Crystal & System & Theory & Remark & Stable charge across the gap of bixbyite In2O3 [e] \\
\hline
V_O–2F complex near the a-Al$_2$O$_3$/bixbyite In$_2$O$_3$(001) interface & 0.0 Å into the bixbyite In2O3 from interface 1 & HISS & one site in one model; shallow levels aren't counted & 0.00 \\